InGaZnO₄ with an amorphous structure, O atom (neighbours Ga at 1.98 Å (which has 5 O), In at 2.08 Å (4 O), In at 2.16 Å (6 O), In at 2.32 Å (7 O); 4.0 Å from the defect) at an O vacancy (charge +2; the missing O was bonded to 1 In, 2 Ga and 1 Zn; nearest metals Ga at 2.2 Å, Ga at 2.2 Å, In at 2.3 Å, Zn at 2.7 Å and In at 3.3 Å) by LAK with a full core hole on r2SCAN geometries (remark: such values missed their lab check; a learned potential made the glass) → O K-edge absorption onset shift relative to the same atom without the defect 0.15 eV, centre-of-gravity shift of the O K-edge absorption spectrum with respect to the same atom in the defect-free cell 0.12 eV